HSE run on cubic UCo (I2₁3), Pt-on-Co substitution, substituted fraction x = 1/16 (remark: doubtful: it includes the strain energy of another functional's geometry) finished: substitution energy E_sub = -0.7 eV
HSE run on monoclinic Fr₂ZnTe₂ (C2/c), Bi-on-Te substitution, substituted fraction x = 1/12 finished: substitution energy E_sub = 2.2 eV